DFT results

Zn2Cu5Mg in P4/mmm
functional: r²SCAN
number of electrons in occupied 3d states per Cu atom: 9.8
Cu 3d-band center vs. E_F (occupied states): -3.21 eV
number of electrons in occupied 3d states per Zn atom: 10
Zn 3d-band center vs. E_F (occupied states): -7.60 eV

Pt5La3Si in Imma
functional: r²SCAN
number of electrons in occupied 3p states per Si atom: 2.8
Si 3p-band center vs. E_F (occupied states): -4.32 eV

CuPt5Fe4 in P4/mmm
functional: r²SCAN
number of electrons in occupied 3d states per Fe atom: 6.5
Fe 3d-band center vs. E_F (occupied states): -3.34 eV
number of electrons in occupied 5d states per Pt atom: 9.1
Pt 5d-band center vs. E_F (occupied states): -3.67 eV
number of electrons in occupied 3d states per Cu atom: 9.7
Cu 3d-band center vs. E_F (occupied states): -2.38 eV

Sc4Cu3Ba3O12 in I4/mcm
functional: r2SCAN+U
number of electrons in occupied 2p states per O atom: 5.1
occupied O 2p band centre relative to the VBM: -2.34 eV